DFT results

| Formula | System | Theory | Remark | Energy change from the stoichiometric interface (relative to N2 at 0 K, uncorrected) [eV per N added] |
|---|---|---|---|---|
| short-circuited metal-insulator-metal stack (metal: Al(111), insulator: wurtzite Al0.67Sc0.33N(0001)) | 8 cation planes thick, ordered alloy with zigzag chains of the rarer cation, fcc Al strained to fit the film, abrupt single-domain model, with 2/3 N added for each outermost cation at its top interface, polarized toward the top interface | LDA on r2SCAN+rVV10 geometries | not checked against measurements; an electrode reconstructed; an electrode reconstructed in the reference capacitor; includes any change in the interface's reconstruction | -2.87 |